crystal; symmetry; case; method; result
Ga7Zn2Ni4; C2/m; -; PBE; "lattice constant a 13.28 Å; lattice constant b 4.004 Å; lattice constant c 8.407 Å; β of the conventional cell 113.4 °"
ZrGe2N4; R3m; [0001] axis strained uniaxially by +3%; PET-OMAD-S+D3(BJ) (machine-learned potential); "energy relative to the unstrained cell 7.015 meV/atom; uniaxial stress, positive in tension 6.635 GPa"
RbKH2O2; Amm2; at p = 6 GPa; PBE; "lattice constant a 3.857 Å; lattice constant b 3.967 Å; lattice constant c 10.76 Å; density 3.200 g/cm³; mean distance to the nearest neighbour 1.514 Å; mean distance from the Rb site to its 10 nearest neighbours 2.821 Å"
InScN2; Cmmm; -; PBEsol; mean electron effective mass 0.17 electron masses